Simulation summary

Q: What does ωB97M-V//ωB97X-D3(BJ) give for gaseous Ti(OMe)4(NHMe2) (name: (dimethylamine)tetramethoxotitanium)?
A: The Ti 3d share of the extra electron's orbital in the relaxed anion is 85 %, the O 2p share of the extra electron's orbital in the relaxed anion is 6 %, the share of the extra electron's orbital in the relaxed anion that lies outside the free atoms' occupied shells is 5 % and the root-mean-square radius of the extra electron's orbital in the relaxed anion is 1.2 Å.